{"formula": "thermal ALD cycle Rh(acac)(CO)2 / purge / SiH4 / purge for Rh on Rh(111)", "case": "doses: 10 Pa for 2 s then 100 Pa for 10 s, with 5 s purges, acac: acetylacetonate", "xc": "a mean-field microkinetic model on RPBE//rev-vdW-DF2 (worse than guessing on published processes)", "remark": "this model missed its lab check; the model has no sink for the precursor's carbon, so any that stays limits growth; saturation is unsure, as dense layers rebuild the surface; no growth of Rh, with solid Si favoured; that may be false, as this functional puts deposition too far uphill", "net GPC (Rh, 200 °C) [atoms/nm²]": 0.00, "net GPC (Rh, 300 °C) [atoms/nm²]": 0.00, "net GPC (Rh, 400 °C) [atoms/nm²]": 0.00}
{"formula": "thermal ALD of RhSi on Si-terminated MnP-type RhSi(011) (axes b < a < c) from Rh(C2H4)2Cp, then SiH3CH3", "case": "doses: 10 Pa for 2 s then 100 Pa for 10 s, with 5 s purges", "xc": "a mean-field microkinetic model on optB88-vdW//rev-vdW-DF2 (worse than guessing on published processes)", "remark": "this model missed its lab check; the model has no sink for the precursor's carbon, so any that stays limits growth; no growth of RhSi, with solid C favoured; that may be false, as this functional puts deposition too far uphill; not yet steady", "net GPC (Rh, 100 °C) [atoms/nm²]": 0.00, "net GPC (Si, 100 °C) [atoms/nm²]": 0.00, "net GPC (Rh, 200 °C) [atoms/nm²]": 0.00, "net GPC (Si, 200 °C) [atoms/nm²]": 0.00}